First-principles data

PBEsol gives a nanosheet of InGa5Se4S2 a ΔE_mix vs. isostructural 2D In3Se2S and 2D Ga3Se2S of 9.416 meV atom⁻¹.